First-principles data

PET-OMat-S (machine-learned potential) run on hexagonal Pd4LaCaGe2 (space group P-6m2) finished: formation energy = -0.75 eV per atom
DFT (PBEsol) run on trigonal Sn6CuAu3Pd2(10-10) (space group P-3m1), 10.9 Å thick film finished: surface energy = 0.88 J/m²
rVV10 run on monoclinic Ni2TiTe3 (space group P2_1/m), Nb substituting for Ti, site fraction 1/4 finished: density of states within about 0.4 eV of the Fermi level = 0.816 states/eV per atom
DFT (r2SCAN) run on Au6ZnGa (space group C2/m) (remark: doubtful) finished: density of states within about 0.4 eV of the Fermi level = 0.250 states/eV per atom
DFT (PBEsol) run on orthorhombic NiCo5B2 (space group Pmn2_1), C substituting for B (site 2 of 2), site fraction 1/8 finished: lattice constant a = 6.537 Å, lattice constant b = 5.085 Å, lattice constant c = 4.332 Å, mean distance from the doped site to its 8 nearest neighbours = 2.040 Å, change in volume per atom = -0.359 %
DFT (r2SCAN) run on monoclinic iron(II) tantalate(010) (space group C2/m), 5.6 Å thick film finished: surface energy = 1.13 J/m²
DFT (PBEsol) run on MgSc5Ir4 (space group P4/mmm) finished: formation energy = -0.83 eV per atom
HISS run on trigonal Pt4SnSe10 (space group P-3m1), S substituting for Se (site 5 of 5), 10% S doping finished: density of states within about 0.4 eV of the Fermi level = 0.048 states/eV per atom
PBEsol+SOC run on orthorhombic Ni5Co3 (space group Cmmm) finished: density of states within about 0.4 eV of the Fermi level = 1.279 states/eV per atom, largest spin moment on one atom = 1.688 μB, largest orbital moment on one atom, in size = 0.094 μB
DFT (r2SCAN) run on ZrNiGe (space group P63mc), (10-10) surface, 7.1 Å film finished: mean distance to the nearest neighbour = 2.487 Å, distance between the film's outermost nuclei = 5.868 Å, shortest distance between two atoms = 2.402 Å
r²SCAN+rVV10 run on α-molybdenum trioxide, Fe substituting for Mo, 12.5% Fe doping finished: lattice constant a = 13.63 Å, lattice constant b = 3.659 Å, lattice constant c = 3.910 Å, mean distance from the doped site to its 4 nearest neighbours = 1.772 Å, change in volume per atom = -1.426 %
DFT (PBEsol) run on Hf2MoRu (space group P4/mmm), neutral Ru-on-Hf antisite, 32-atom cell, from the pure elements finished: formation energy = 1.12 eV
vdW-DF2 run on tetragonal Al4Pt3MnY2 (space group P-4m2), neutral Pt vacancy (5-fold site), simulation box of 30 atoms finished: density of states within about 0.4 eV of the Fermi level = 0.663 states/eV per atom, spin polarisation near the Fermi level = -12.09 %, net spin moment of the cell = 7.414 μB, largest spin moment on one atom = 2.706 μB
SevenNet-0 (machine-learned potential) run on tetragonal Co6BaAs4 (space group I4/mmm) finished: formation energy = -0.38 eV per atom
hybrid DFT (HSE06) run on Hg3ZnSe4 (space group I-42m), (100) surface, 12.0 Å film finished: electron affinity = 5.25 eV
DFT (LDA) run on monoclinic ordered AgGaS1.5Te0.5 (space group C2), P substituting for S (site 1 of 2), site fraction 1/12 (remark: doubtful) finished: net spin moment of the cell = 0.313 μB, largest spin moment on one atom = 0.097 μB
rVV10 run on PdTaF6 (space group C2/m), sheet, 2 layers finished: cleavage energy = 0.32 J/m²
WC run on orthorhombic In5N2As3 (space group Imm2) finished: density of states within about 0.4 eV of the Fermi level = 0.064 states/eV per atom
rev-vdW-DF2 run on tetragonal ScYN2(001) (space group I4_1/amd), 7.0 Å thick film finished: electron affinity = 3.19 eV
BEEF-vdW run on orthorhombic ZnSn3O4 (space group Amm2) finished: theoretical smallest direct gap = 1.443 eV
rev-vdW-DF2 run on Ba2Ag2S2Se (space group C2/m), (001) surface, 5.9 Å film (remark: doubtful: it includes the strain energy of another functional's geometry) finished: surface energy = 0.41 J/m²
DFT (r2SCAN) run on hexagonal CuPtBa2Sb2 (space group P-6m2), Ge substituting for Sb (next to 3 Pt), site fraction 1/8 finished: substitution energy = 0.77 eV
DFT (r2SCAN) run on triclinic In2CoFeTi4 (space group P-1) finished: density = 6.687 g/cm³, mean distance to the nearest neighbour = 2.443 Å, lattice constant a = 6.179 Å, lattice constant b = 6.412 Å, lattice constant c = 7.612 Å, mean distance from Co to its 9 nearest neighbours = 2.544 Å
r²SCAN+D3(BJ)-ATM run on trigonal Pt3HfMg2 (space group P-3m1) finished: volume = 16.5 Å³ per atom
SOGGA run on trigonal Pt3SeTe5 (space group P31m), neutral Te-on-Pt antisite, simulation box of 27 atoms (remark: doubtful: it relaxed to a cell whose proportions differ from the given one's by over 8%) finished: density of states within about 0.4 eV of the Fermi level = 0.419 states/eV per atom
DFT (LDA) run on monoclinic Zr3ScY2N6(010) (space group C2/m), 9.8 Å thick film finished: theoretical band gap = 0.00 eV
DFT (PBEsol) run on RbNbCl6 (space group R-3) finished: volume = 27.4 Å³ per atom
DFT (LDA) run on trigonal Al3B3P4As2 (space group P3m1), neutral As-on-B antisite (next to 3 As and 1 P), 48-atom cell, μi = μi(pure element) (remark: doubtful: it includes the strain energy of another functional's geometry) finished: formation energy = 1.37 eV
DFT (r2SCAN) run on Hf2VCN2 (space group P3m1), (11-20) surface, 9.4 Å film finished: surface energy = 2.91 J/m²
hybrid DFT (HSE06) run on orthorhombic In3AgAu2YCa2(010) (space group Amm2), 20.3 Å thick film (remark: doubtful) finished: density of states within about 0.2 eV of the Fermi level = 0.476 states/eV per atom
hybrid DFT (HSE06) run on monoclinic Mo7TaN8 (space group Cm), C substituting for N (site 5 of 6), site fraction 1/16 (remark: doubtful: the cell isn't fully relaxed) finished: substitution energy = 0.99 eV
DFT (LDA) run on monoclinic ZnSr2O3(001) (space group C2/c), 11.8 Å thick film (remark: doubtful: it includes the strain energy of another functional's geometry) finished: surface energy = 1.14 J/m²